We ran LDA on SnPb5Se8 in C2/m (remark: doubtful: it includes the strain energy of another functional's geometry) and found that its Sn3Se4–Pb3Se4 mixing energy (R-3m endmembers as reference) is 14.36 meV atom⁻¹.
When a neutral C interstitial in ScAg3Al2 in P63/mmc (36-atom cell) is calculated with HISS, the electronic DOS in a window of about ±0.4 eV centered on the Fermi energy is 0.277 states/eV per atom.
When the neutral V_Sc defect in YScPd in P31m (27-atom cell, from the pure elements) is calculated with r2SCAN, the formation enthalpy is 1.67 eV.
When the neutral W_S defect (site 5 of 6) in TaWS3Te in P1 (24-atom cell) is calculated with r²SCAN+rVV10, the electronic DOS in a window of about ±0.4 eV centered on the Fermi energy is 0.300 states/eV per atom.
When TiVAl2 in P4/mmm is calculated with HSEsol, the electronic DOS in a window of about ±0.2 eV centered on the Fermi energy is 0.428 states/eV per atom and the avg. Fermi velocity vF is 4.730 10⁵ m/s.
We ran HSE06 on the neutral V_O defect (site 4 of 9) in YAM (Y4Al2O9) (60-atom cell) and found that its maximum change in position of a host atom is 0.182 Å.
When Hf substituting for Y in Y2PdGa in Fm-3m (1 in 16) is calculated with PBEsol, the substitution energy is 0.43 eV.
When BaPb3V2O8 in Amm2 is calculated with r2SCAN (remark: doubtful: the run may have ended in a false, metastable or unconverged electronic or spin state), the electronic DOS in a window of about ±0.4 eV centered on the Fermi energy is 0.271 states/eV per atom and the spin polarisation in the vicinity of the Fermi level is 98.71 %.
When a sheet of Sn4Ge4Se5Te3 in Pm (1 layer) is calculated with rev-vdW-DF2 (remark: doubtful: the cells may differ in a second way, such as a distortion that only some of them made, so their differences needn't come from the stated change), the electron effective mass m* is 0.16 m₀.
We ran PBEsol on Y6PSe3S2 in C2/m and found that its θD from elastic constants is 353.3 K.
When the Co_Ni defect in InNiSn in F-43m (1 in 8) is calculated with PET-OMat-S (machine-learned potential), the substitution energy is 0.52 eV.
When Hf2N in P-3m1 is calculated with r2SCAN, the unit-cell parameter a is 3.226 Å, the c-axis length is 5.161 Å, the ρ is 13.24 g/cm^3, the mean distance to the closest neighbouring atom is 2.259 Å and the mean separation ⟨d⟩ between hafnium and its 3 closest neighbors is 2.259 Å.